Computed values

compound; space group; method; remark; static εr
BaCdOPo; P63mc, no. 186; PBEsol; doubtful; 14